regular Ge-Ge bond site in the near-interface region of Ge(001) with a nitrided GeO2 dielectric, 1.1 Å into the Ge from interface 2, at a site bonded to 3 Ge + 1 N / TASK (remark: one site in one model; one charge is only metastable; the same calculation in HSE06 missed its lab check) / (+2/0) charge transition level above the Ge VBM -0.94 eV
O interstitial close to the Ge(001)/HfO2 interface, 0.5 Å into the Ge from interface 1, the upper (001) face of Ge against HfO2, bonded to 2 Ge at charge +2, bonded to 1 Ge + 1 Hf at charge -2 / TASK (remark: one site in one model; includes a wider rearrangement of the stack; the defect moves or rebonds away from this site; not converged with the cell's size; its depth differs with its charge; the same calculation in HSE06 missed its lab check) / (0/-2) charge transition level above the Ge VBM 0.68 eV
single Ge vacancy in the near-interface region of SiO2 on (001)-oriented Ge, 3.4 Å into the Ge from interface 1, at a site bonded to 4 Ge / TASK (remark: one site in one model; not converged with the cell's size; the same calculation in HSE06 missed its lab check) / (-1/-2) charge transition level above the Ge VBM 0.18 eV
interstitial H near the interface of pseudomorphic Ge on Si(001), 5.8 Å into the Ge from interface 1, bonded to 2 Ge at charge +1, bonded to 1 Ge at charge -1 / HISS (remark: one site in one model; one charge is only metastable; a charge may be bound only by the small cell; the same calculation in HSE06 missed its lab check) / (0/-1) charge transition level above the Ge VBM -0.01 eV